## symmetric tilt grain boundary in hcp Ru with tilt axis [1-100] and grain boundary plane (11-28)
DFT-r2SCAN results
shortest Ru-Ru contact: 2.45 angstrom